Formula & Space group & Functional & ΔE (vs. P4/nbm phase) [meV per atom] \\
\hline
hafnium zirconate & Pban & RPBE & -14.54 \\